First-principles data

Q: What does Boltzmann equation in PET-MAD, on a structure that the potential relaxed and DFT didn't give for CaPtO₃ in Cmcm, No. 63 (temperature: 300)?
A: The mean phonon thermal conductivity κph at 300 K from the Peierls-Boltzmann equation with a learned interatomic potential is 28.51 W/m-K, the orientation-averaged phonon thermal conductivity at 300 K excluding phonon-isotope scattering (BTE with MLIP force constants) is 28.96 W/m-K, the phonon ⟨Γ/ω⟩ at 300 K (MLIP, BTE) is 0.71 %, the coherence (tunnelling) conductivity normalised to total κL at 300 K (BTE, MLIP force constants) is 0.59 %, the relative contribution of four-phonon processes to the scattering of heat-carrying modes at 300 K, from the Boltzmann transport equation with a machine-learned potential is 5.3 % and the phonon mean free path at 50% cumulative lattice thermal conductivity at 300 K (BTE, machine-learning potential) is 50.1 nm.

Q: What does r2SCAN+U give for CsFeO2 in I-42d?
A: The decomposition energy ΔEd (compound minus competing phases) is -107 meV atom⁻¹.

Task: estimate the r2SCAN meta-GGA result for VMn₂Co₃Ge₂Si in Amm2, No. 38.
Answer: maximum on-site magnetic moment 3.52 μB, magnetization 1.26 T, unsigned degree of spin polarisation at EF 6 % and magnetic energy difference ΔE = E_other − EFM (lowest-energy other order) 90 meV per magnetic atom

Task: estimate the HSE06 hybrid DFT result for Ni₃Cu₂P₈ in P-1, No. 2.
Answer: calculated energy gap 0.10 eV

Q: What does rev-vdW-DF2 give for Sn(NH3)ICl in P1?
A: The magnetization M is 0.00 Bohr magnetons per atom.

Q: What does r2SCAN+rVV10 give for Ge₅P₁₂Se₅ in Pm, No. 6?
A: The formation enthalpy is -0.08 eV/atom.

Task: estimate the r2SCAN meta-GGA result for Sm₃Cu₂O₆ in I4/mmm, No. 139.
Answer: formation enthalpy -2.72 eV/atom

Q: What does HSE06 hybrid DFT give for PbZrO₃ in R3m, No. 160?
A: The calculated density is 7.85 g/cm3 and the decomposition energy ΔEd (compound minus competing phases) is 41 meV atom⁻¹.
In the lab, PbZrO3 (Pbam) shows a density of 8.3 g/cm³.

Q: What does r2SCAN+rVV10 give for PtTe₅ in C2/m, No. 12?
A: The intermediate-to-maximum principal plasma frequency ratio is 0.43, the planar-surface αs is 23 %, the luminous transmittance in daylight (10 nm film) is 27 %, the localised surface plasmon Q factor (−ε1/ε2) for 532 nm light is 1.43, the reflectance at 532 nm is 75 % and the ΔR between polarizations at 532 nm is 10 points.

Task: estimate the r2SCAN meta-GGA result for Cu2ZnP8 in P21/c.
Answer: average volume per atom 17.1 Å3/atom

Q: What does r2SCAN with the gap of HSE06, with independent particles give for NaTi₂SbO₆ in R3, No. 146?
A: The extinction coefficient κ of the film at a wavelength of 193 nm is 1.59 and the film refractive index at 193 nm is 2.29.

Task: estimate the r2SCAN meta-GGA result for Sc6O5N in Pmmm.
Answer: calculated density 4.56 g/cm3, decomposition energy ΔEd (compound minus competing phases) 59 meV atom⁻¹, cohesive energy per atom 6.60 eV/atom and electronic DOS g(EF) 0.37 per eV per atom

Q: What does r2SCAN meta-GGA give for Sc₅SiS₄ in I4/m, No. 87 (spin-orbit: if heavy)?
A: The electrical resistivity of a square nanowire 8 nm wide at 300 K (r2SCAN, with any SOC correction) is 29.8 micro-ohm cm.

Q: What does HSE06 hybrid DFT give for Zn₂GeAs₂I₂ in P-4m2, No. 115?
A: The calculated Eg (direct) is 1.25 eV.

Task: estimate the r2SCAN+rVV10 result for MgZn₃Sb₈O₁₆ in C222, No. 21.
Answer: bulk elastic modulus 60 GPa

Q: What does DD-RSH-CAM with spin-orbit coupling give for KIO3 in R3c?
A: The calculated excess of the smallest direct bandgap over the fundamental bandgap at the DD-RSH-CAM level is 0.00 eV.